The (11-20) surface plane of TiTaC2 (R-3m) (9.3 Å thick) was studied in PBE (remark: doubtful: it includes the strain energy of another functional's geometry), where its surface energy per unit area equals 3.7 J/m².